DFT results

## 1T-FeCl2, 2D form, thickness of 2 layers
rev-vdW-DF2 results
net spin moment: 1.33 μB/atom

## Na2MnTa3O8 in R3m
PET-OMat-S (machine-learned potential) results
elastic constant C44: 28.05 GPa
maximum zone-centre phonon frequency ω_max of the modelled cell: 656.8 cm⁻¹
polycrystalline Poisson's ratio ν (Hill average): 0.367
polycrystalline longitudinal elastic wave velocity v_l: 4.737 km/s
S-wave velocity of the polycrystalline material: 2.171 km/s
Debye temperature from elastic constants: 309.7 K

## Al2MnMo3(110) surface in P4mm, slab thickness = 4.4 Å
MACE-MPA-0 (machine-learned potential) results
surface energy γ: 2.03 J m-2

## AlGa4PAs4 in Cm, V_Ga^× center (site 4 of 4), periodic cell with 30 atoms
r²SCAN results
calculated width of the largest electronic gap close to E_F: 1.448 eV
calculated highest occupied to lowest unoccupied eigenvalue gap: 0.000 eV

## Ga2NAs(11-20) surface in P3m1, slab thickness = 7.1 Å
LDA results
remark: doubtful: it includes the strain energy of another functional's geometry
surface energy γ: 0.39 J m-2

## lithium niobite (NbLiO2), H_i^× center, +1% biaxial (0001) strain, 32-atom supercell, elemental reference states
SevenNet-l3i5 (machine-learned potential) results
defect formation enthalpy ΔH_f: 1.91 eV

## AlTa3C2 in P63/mmc
r²SCAN results
DOS within ~0.4 eV of E_F: 0.174 states/eV per atom

## NbTaPN in P1
PET-MAD-S 1.6 (machine-learned potential) results
Hill-averaged shear modulus G_H: 132.9 GPa
VRH Young's modulus: 332.4 GPa
maximum zone-centre phonon frequency ω_max of the modelled cell: 517.0 cm⁻¹
energy relative to the composition-weighted average of TaNbP2 and TaNbN2 in their Imm2 forms: 353.2 meV per atom
polycrystalline Poisson's ratio ν (Hill average): 0.251
polycrystalline longitudinal elastic wave velocity v_l: 6.394 km/s

## InGaAlAs3 in Imm2, (010) surface, 10.4 Å film
PBE0@PBE results
conduction band minimum below the vacuum level: 3.61 eV

## W2Ta2Se7Te in Cm
PBE+D3(BJ) results
mean nearest-neighbour (NN) distance of tantalum for a coordination number of 6: 2.598 angstrom

## body-centered cubic K(111) surface, slab thickness = 12.2 Å
PBE results
mean nearest-neighbour distance: 4.461 angstrom
distance between the top and bottom atomic planes of the slab: 10.41 angstrom
minimum nearest-neighbour distance: 4.442 angstrom

## Sn4As3(10-11) surface in R-3m, slab thickness = 7.2 Å
PBE results
mean nearest-neighbour distance: 2.779 angstrom
distance between the top and bottom atomic planes of the slab: 5.982 angstrom
minimum nearest-neighbour distance: 2.722 angstrom

## NiCu(110) surface in P4/mmm, slab thickness = 7.0 Å
PBEsol results
surface energy γ: 2.27 J m-2

## Na6Cl5Br in P2/m
PBE results
length of lattice vector a: 5.760 angstrom
unit-cell edge length b: 5.759 angstrom
unit cell dimension c: 9.093 angstrom

## marcasite-type RuAs2 in Pnnm, (100) surface, 8.1 Å film
PBEsol results
WF: 4.80 eV

## TiSi in Cmmm, (010) surface, 10.5 Å film
PBEsol results
DOS within ~0.2 eV of E_F: 0.710 states/eV per atom